According to r2SCAN, Ag diffusion along the Σ5 (210)[001] symmetric tilt grain boundary in fcc Cu (remark: this method missed its lab check) has a Q = E<sub>f</sub> + E<sub>m</sub> along [001] (E<sub>f</sub> = 0 if no defect must form) of 1.22 eV, a Q = E<sub>f</sub> + E<sub>m</sub> along [1-20] (E<sub>f</sub> = 0 if no defect must form) of 1.22 eV, an activation energy difference relative to bulk diffusion, along the easiest direction of -0.58 eV and a lowest grain-boundary diffusion activation energy relative to bulk, including the segregation energy of -1.17 eV.